{"formula": "clean Cu(111) surface", "case": "O atom (bonded to H, and to 3 Cu of the surface) of intact adsorbed OH, at a coverage of 1.14/nm²", "xc": "PBEsol ΔSCF on r2SCAN+rVV10 geometries", "remark": "not checked against measurements", "O 1s BE shift from O with 2 bonded H neighbors in H2O vapor (WF of the adsorbate-free surface added) [eV]": -3.69}
{"formula": "orthorhombic Hf0.5Zr0.5O2 between W(001) electrodes with 6.0 more O per nm²", "case": "O atom (bonded to 2 Hf at 2.06 to 2.21 Å and 2 Zr at 2.22 to 2.66 Å; 2.1 Å from the defect's centre; 4.0 Å into the orthorhombic Hf0.5Zr0.5O2 from the electrode's outer plane that the polarization points away from) at an O vacancy (3.9 Å into the orthorhombic Hf0.5Zr0.5O2 from the electrode's outer plane that the polarization points away from) in a stack", "xc": "PBEsol ΔSCF on r2SCAN geometries", "remark": "atoms' shifts narrowly missed their lab check; one small model of the interface; the stack has a lower, rebuilt form; includes a wider rearrangement of the stack; the shift's zero is unsure by a few tenths of an eV", "core-level O 1s binding-energy shift (relative to the mean line 3 to 5.5 Å from the metal in the orthorhombic Hf0.5Zr0.5O2 without the defect) [eV]": 0.15, "initial-state part of the O 1s shift (relative to the mean line 3 to 5.5 Å from the metal in the orthorhombic Hf0.5Zr0.5O2 without the defect) [eV]": 0.21, "final-state (screening) part of the O 1s shift (relative to the mean line 3 to 5.5 Å from the metal in the orthorhombic Hf0.5Zr0.5O2 without the defect) [eV]": -0.06}
{"formula": "amorphous HfO2 on an amorphous SiO2 substrate", "case": "O atom (bonded to 3 Hf at 2.00 to 2.65 Å; 3.8 Å from the defect's centre; 4.2 Å into the amorphous HfO2 from the interface) at a regular Hf atom (as a self-trapping site) (charge -2; 2.0 Å into the amorphous HfO2 from the interface) in a stack", "xc": "HSE06 ΔSCF", "remark": "atoms' shifts narrowly missed their lab check; one small model of the interface; includes a wider rearrangement of the stack", "O 1s XPS peak shift toward higher binding energy from the average position inside the amorphous HfO2 before the defect is introduced [eV]": -1.26}
{"formula": "clean NiAl(110) slab", "case": "O atom (bonded to C, and to Al of the surface; one of 2 alike) of intact adsorbed Cr(CO)6, at a coverage of 1.08/nm²", "xc": "RPBE ΔSCF on r2SCAN+rVV10 geometries", "remark": "not checked against measurements; at best metastable, as a reacted form is lower", "ΔBE(O 1s) vs. O bonded to C in Cr(CO)6(g) (adsorbate-free surface work function Φ added) [eV]": -3.44}
{"formula": "alpha-quartz silica", "sg": "P3221, trigonal", "case": "pair made of an oxygen vacancy and silicon-site arsenic, charge -1, atom: O with 1 Si at 1.61 Å and 1 As at 1.83 Å, 1.8 Å from the defect", "xc": "HSE06 ΔSCF on r2SCAN geometries", "remark": "such values missed their lab check", "ΔBE(O 1s) vs. defect-free bulk [eV]": -1.99}
{"formula": "monoclinic hafnium oxide", "case": "pair made of an oxygen vacancy and hafnium-site silicon, charge +2, on the O site with 3 Hf at 2.04 to 2.14 Å and the O site with 4 Hf at 2.14 to 2.25 Å, atom: O with 1 Si at 1.70 Å and 2 Hf at 2.14 to 2.66 Å, part of the defect", "xc": "PBEsol ΔSCF on r2SCAN geometries", "remark": "such values missed their lab check", "O 1s BE shift referenced to the mean over O sites in the pristine host [eV]": 1.11}
{"formula": "α-alumina", "sg": "R-3c, rhombohedral", "case": "pair made of an aluminum vacancy and aluminum-site gallium, charge -3, atom: O with 2 Al at 1.76 to 1.83 Å and 1 Ga at 1.80 Å, 1.8 Å from the defect", "xc": "HSE06 ΔSCF on r2SCAN geometries", "remark": "such values missed their lab check", "ΔBE(O 1s) vs. defect-free bulk [eV]": -1.92}
{"formula": "Si0.5Ge0.5(100)-(2×1) slab whose dimer atoms each carry one H", "case": "O atom (bonded to 2 O) of intact adsorbed O3, at a coverage of 0.82/nm²", "xc": "r2SCAN ΔSCF on r2SCAN+rVV10 geometries", "remark": "not checked against measurements; one random arrangement of the alloy; at best metastable, as a reacted form is lower; a bond of the surface opens; less sure, as electrons probably drifted into a level that the hole pulls down", "core-level O 1s binding-energy shift (relative to O bonded to 2 O in gaseous O3) [eV]": -9.06, "final-state (screening) part of the O 1s shift (relative to O bonded to 2 O in gaseous O3) [eV]": -4.14}
{"formula": "In-Zn-O in the amorphous phase (In:Zn at. ratio 1:1)", "case": "O atom (neighbours Zn at 1.99 Å (which has 3 O), In at 2.08 Å (5 O), In at 2.11 Å (5 O), Zn at 2.42 Å (4 O); 2.39 Å from the defect) at an O vacancy (charge 0; the missing O was bonded to 1 In and 3 Zn; nearest metals Zn at 1.5 Å, Zn at 1.7 Å, Zn at 1.7 Å, Zn at 2.7 Å and In at 3.0 Å)", "xc": "r2SCAN ΔSCF", "remark": "not checked against measurements; a learned potential made the glass; it may ionize in a larger cell; includes a lasting rearrangement of the glass", "O 1s binding energy relative to the average for oxygen in the defect-free film [eV]": 0.08}
{"formula": "alpha-SnO", "sg": "P4/nmm", "case": "interstitial H next to interstitial H, charge +2, atom: O with 1 H at 0.99 Å, 3 Sn at 2.21 to 2.72 Å and 1 O at 2.72 Å, 1.0 Å from the defect", "xc": "HSE06 ΔSCF on r2SCAN geometries", "remark": "such values missed their lab check", "ΔBE(O 1s) vs. defect-free bulk [eV]": 1.89}
{"formula": "bare Ge(100), with buckled dimers (p(2×2))", "case": "O atom (bonded to H and C) of intact adsorbed acetic acid, coverage 0.78 per nm²", "xc": "PBEsol ΔSCF on r2SCAN+rVV10 geometries", "remark": "not checked against measurements; less sure, as electrons probably drifted into a level that the hole pulls down", "O 1s binding energy shift relative to O bonded to H and C in gas-phase AcOH [eV]": -1.33}
{"formula": "HfO2/SiO2 gate stack on Si(110)", "case": "O atom (bonded to 3 Si at 1.77 to 1.96 Å; 2.0 Å from the defect's centre; 1.0 Å into the amorphous SiO2 from the Si/SiO2 interface at the channel's upper face) at a Si dangling bond (backed by three Si, a centre of the Pb family) (charge +1; 0.5 Å into the Si from the Si/SiO2 interface at the channel's upper face) in a stack", "xc": "r2SCAN ΔSCF on HSE06 geometries", "remark": "atoms' shifts narrowly missed their lab check; one small model of the interface", "ΔBE (O 1s, same atom, with defect minus without) [eV]": 1.54}
{"formula": "IGZO", "sg": "P2/m, monoclinic", "case": "pair made of gallium-site silicon and gallium-site silicon, Ga and Zn ordered in rows, charge +2, atom: O with 1 Si at 1.63 Å and 2 Zn at 2.00 Å, 1.6 Å from the defect", "xc": "PBEsol ΔSCF on r2SCAN geometries", "remark": "such values missed their lab check", "O 1s BE shift referenced to the same crystallographic site in the pristine host [eV]": 1.09, "O 1s BE shift referenced to the mean over O sites in the pristine host [eV]": 1.19}
{"formula": "In-Ga-Zn oxide (amorphous, 1:1:2 metal atomic ratio)", "case": "O atom (neighbours Ga at 1.79 Å (which has 4 O), Zn at 1.86 Å (4 O), Zn at 1.95 Å (3 O); 2.41 Å from the defect) at an O vacancy holding two H (charge 0; as two H on metals; the missing O was bonded to 1 In, 1 Ga and 2 Zn; nearest metals In at 1.9 Å, Zn at 2.4 Å, Zn at 2.4 Å, Ga at 2.7 Å and Zn at 3.4 Å)", "xc": "r2SCAN ΔSCF", "remark": "not checked against measurements; a learned potential made the glass; includes a lasting rearrangement of the glass", "O 1s binding energy relative to the average for oxygen in the defect-free film [eV]": 0.25}
{"formula": "amorphous Al2O3 sandwiched between two Mo(110) electrodes", "case": "O atom (bonded to 2 Al at 1.75 to 1.81 Å and 2 Mo at 2.26 to 2.46 Å; 1.9 Å into the amorphous Al2O3 from the electrode's outer plane) in a stack", "xc": "PBEsol ΔSCF on r2SCAN geometries", "remark": "atoms' shifts narrowly missed their lab check; one small model of the interface; the stack has a lower, rebuilt form; the shift's zero is unsure by a few tenths of an eV", "oxygen 1s binding energy minus its average over the amorphous Al2O3 region 3 to 5.5 Å away from the metal [eV]": -0.15, "O 1s ΔBE (initial state only, vs. the a-Al2O3 average taken 3–5.5 Å from the metal) [eV]": 0.70, "final-state (relaxation) component of the O 1s chemical shift referenced to the mean peak position in amorphous Al2O3 at 3 to 5.5 Å from the metal [eV]": -0.85}
{"formula": "Si4O5N2/Si(001)", "case": "O atom (bonded to 2 Si at 1.64 Å with an angle of 176°; 1.0 Å from the defect's centre; 1.0 Å into the Si from the interface) at a Si vacancy (charge -2; 0.6 Å into the Si from the interface) in a stack", "xc": "HSE06 ΔSCF", "remark": "atoms' shifts narrowly missed their lab check; one small model of the interface; atoms move off their sites", "ΔBE (O 1s, same atom, with defect minus without) [eV]": -1.34}